Simulation summary

DFT (PBEsol) gives structurally amorphous Ti30W45N25 (amorphized by a melt-quench cycle) (remark: its elements have begun to separate, so it may depend on the cell's size; a learned potential made the glass) a d_min(N–N) of 2.48 Å, a shortest N–Ti distance of 1.87 Å, a shortest N–W distance of 1.92 Å, a d_min(Ti–Ti) of 2.59 Å, a shortest Ti–W distance of 2.49 Å and a d_min(W–W) of 2.44 Å.
DFT (PBEsol) gives structurally amorphous Ir45Ta30N25 (amorphized by a melt-quench cycle) (remark: a learned potential made the glass) a d_min(N–N) of 2.28 Å, a shortest N–Ta distance of 1.90 Å, a shortest N–Ir distance of 1.95 Å, a d_min(Ta–Ta) of 2.77 Å, a shortest Ta–Ir distance of 2.42 Å and a d_min(Ir–Ir) of 2.47 Å.